Computed values

CaIrSiN (P4/nmm)
functional: r²SCAN
interband part of Im ε(ω) at a photon energy of 0.5 eV: 5.3
interband part of Im ε(ω) at a photon energy of 0.75 eV: 11
interband part of Im ε(ω) at a photon energy of 1 eV: 24
interband part of Im ε(ω) at a photon energy of 1.25 eV: 10
interband part of Im ε(ω) at a photon energy of 1.5 eV: 8.5
interband part of Im ε(ω) at a photon energy of 2 eV: 8.9

Ge4TeSe3 (R3m)
functional: r2SCAN+rVV10
conduction-band density-of-states effective mass: 0.37 m_0
effective density of states in the conduction band at 300 K: 5.7e+18 per cm³
energy separation to the next conduction band: 0.00 eV
hole eff. mass: 0.47 m_0
m$_{h}$* (DOS): 1.3 m_0
VB effective density of states at 300 K: 3.8e+19 per cm³

SrTcPH (P4/nmm)
functional: r²SCAN
Drude plasma frequency: 3.60 eV
r.m.s. Fermi speed: 4.61 ×10⁵ m/s
resistivity–mean free path product (ρλ): 18.2 ×10⁻¹⁶ Ω m²
ħω_p,min: 0.88 eV
highest plasma frequency ω$_{p}$ in any direction: 4.37 eV
product of bulk resistivity and mean free path (ρ$_{0λ}$) along the optimal axis: 12.5 ×10⁻¹⁶ Ω m²

Zr5ZnAl4 (P4/mmm)
functional: r²SCAN
μ_0M_s: 0.028 T
Fermi-level spin polarization: 2 %

Rb4KAg3F12 (I4/mmm)
functional: r²SCAN
electron effective mass m*: 1.30 m_0

Ca$_{3}$Cu$_{3}$Si (C2/m)
functional: r²SCAN
interband part of Im ε(ω) at a photon energy of 3 eV: 6.2
interband part of Im ε(ω) at a photon energy of 5 eV: 4.4

Na$_{2}$PbVCl$_{6}$ (R3)
functional: r2SCAN+U+rVV10 shifted to the HSE06 gap
optical absorption edge at 1 μm⁻¹ (direct transitions only): 3.73 eV
calculated excess of the optical onset over the energy gap: 0.21 eV
optical absorption edge at 10 μm⁻¹ (direct transitions only): 4.45 eV
α at 589 nm (direct transitions only): 0.00 per μm
η$_{max}$ of an ideal 0.5 μm thick solar cell (direct transitions only): 0.5 %

ScGaAl$_{2}$S$_{6}$ (C2/c)
functional: r²SCAN
Bader volume averaged over Sc sites: 10.1 Å3
Bader volume averaged over Ga sites: 10.7 Å3
Bader volume averaged over Al sites: 5.3 Å3
Bader volume averaged over S sites: 28.6 Å3

Fr$_{2}$LiYI$_{6}$ (Fm$\bar{3}$m)
functional: r2SCAN+rVV10
Bader volume averaged over Fr sites: 46.1 Å3
Bader volume averaged over Li sites: 4.2 Å3
Bader volume averaged over Y sites: 15.6 Å3
Bader volume averaged over I sites: 51.6 Å3

YAcUO$_{6}$ (P$\bar{3}$1c)
functional: HSE06
calculated lowest direct bandgap: 4.04 eV
calculated band-gap energy (incl. SOC): 3.78 eV
calculated direct band gap with SOC: 3.78 eV

CoPd6Au (P4/mmm)
functional: r²SCAN
Drude plasma frequency: 5.52 eV
r.m.s. Fermi speed: 4.05 ×10⁵ m/s
resistivity–mean free path product (ρλ): 8.80 ×10⁻¹⁶ Ω m²
ħω_p,min: 5.15 eV
highest plasma frequency ω$_{p}$ in any direction: 5.69 eV
product of bulk resistivity and mean free path (ρ$_{0λ}$) along the optimal axis: 8.13 ×10⁻¹⁶ Ω m²

LaMgAgSi$_{2}$ (I$\bar{4}$m2)
functional: r²SCAN
Si–Si nearest-neighbor distance: 2.36 Å
minimum silver–silicon bond distance d$_{min}$: 2.67 Å
minimum magnesium–silicon bond distance d$_{min}$: 2.67 Å
minimum lanthanum–silicon bond distance d$_{min}$: 3.27 Å

Sr$_{2}$MgCu$_{3}$Sb$_{4}$ (P$\bar{4}$m2)
functional: r²SCAN
Drude plasma frequency: 4.44 eV
r.m.s. Fermi speed: 13.8 ×10⁵ m/s
resistivity–mean free path product (ρλ): 34.6 ×10⁻¹⁶ Ω m²
ħω_p,min: 0.42 eV
highest plasma frequency ω$_{p}$ in any direction: 5.42 eV
product of bulk resistivity and mean free path (ρ$_{0λ}$) along the optimal axis: 23.2 ×10⁻¹⁶ Ω m²

YSn3 (Amm2)
functional: r²SCAN
real part of the relative permittivity at 633 nm: -12
ε″(633 nm): 26

K2Zn2Te2S (C2/m)
functional: r2SCAN + spin-orbit coupling
r²SCAN energy gap with spin-orbit interaction: 1.81 eV

ordered Rb0.5Na0.5CaCl3 (R3, No. 146)
functional: HSE06
calculated lowest direct bandgap: 6.73 eV
calculated band-gap energy (incl. SOC): 6.67 eV